Compound & Symmetry & Functional & Unit cell dimension a [Å] & Cell length b [Å] & Lattice parameter c [Å] \\
\hline
Sr2HfS4 (strontium hafnium sulfide) & Pbam & r2SCAN & 7.339 & 11.94 & 3.992 \\